DFT results

Calculations on VAg$_{3}$ in Pm$\bar{3}$m (+1% [111] uniaxial strain, lateral dimensions fixed) with MACE-MPA-0 (machine-learned potential) yield an E$_{strain}$ of 0.650 meV/atom and a uniaxial stress (+ tensile, − compressive) of 1.163 GPa. Calculations on wurtzite ZnS in P6$_{3}$mc ((0001)-plane biaxial strain: -2.4%) with Stillinger-Weber (force field) yield an E$_{strain}$ of 10.12 meV/atom and an average in-plane stress (tensile positive) of -4.060 GPa. Calculations on a sheet of PbCl2 (+3% biaxial strain in its plane) with PET-OMat-S (machine-learned potential) yield an E$_{strain}$ of 6.618 meV/atom and an average in-plane stress (tensile positive) of 0.608 N/m. With PBE+D3, we obtain for Ba$_{2}$HgZnO$_{4}$ in P4/mmm ((001)-plane biaxial strain: -1%) an E$_{strain}$ of 1.782 meV/atom and an average in-plane stress (tensile positive) of -1.416 GPa. With PET-MAD-S 1.6 (machine-learned potential), we obtain for CsScBr2Cl in P4/mmm (+2.25% biaxial strain in the (110) plane, other dimensions held) an E$_{strain}$ of 6.891 meV/atom and an average in-plane stress (tensile positive) of 1.524 GPa. Calculations on moganite (SiO2) in C2/c (+2% uniaxial strain along [001], other dimensions held) with non-SCC DFTB (tight binding) yield an E$_{strain}$ of 0.854 meV/atom and a uniaxial stress (+ tensile, − compressive) of 1.063 GPa. Calculations on PbSi$_{5}$Ge$_{6}$ in P3m1 (+2% [0001] uniaxial strain, lateral dimensions fixed) with SevenNet-l3i5 (machine-learned potential) yield an E$_{strain}$ of 2.894 meV/atom and a uniaxial stress (+ tensile, − compressive) of 1.935 GPa. With MACE-MPA-0 (machine-learned potential), we obtain for Cs$_{2}$LaTa$_{2}$O$_{8}$ in P4/mmm (uniaxial strain ε = -1.6% along [100]) an E$_{strain}$ of 2.240 meV/atom and a uniaxial stress (+ tensile, − compressive) of -2.504 GPa.